crystal, space group, case, method, V/N [Å3/atom]
RuPd3, Pm-3m, -, PET-OMat-S (machine-learned potential), 14.9
Ba2IrZnN, P4/mmm, -2% uniaxial strain along [110], rev-vdW-DF2, 25.6
Y2NiAg, Amm2, -, GGA-PBEsol, 21.6
Cl₆Rb₂Ta, "Fm-3m, No. 225", -, LDA, 24.8
Al₅AsSb₄, "R3m, No. 160", uniaxially strained by +1% along [1-100], PET-OMat-S (machine-learned potential), 29.0
Cd₂HgMg₂S₅, "R3m, No. 160", -, HISS, 24.1
Tl2H2I3Br, Fmm2, +1% biaxial strain in the (001) plane, SCAN+rVV10, 31.7
O₆TiY₂Zn, "R-3, No. 148", -, LDA, 11.1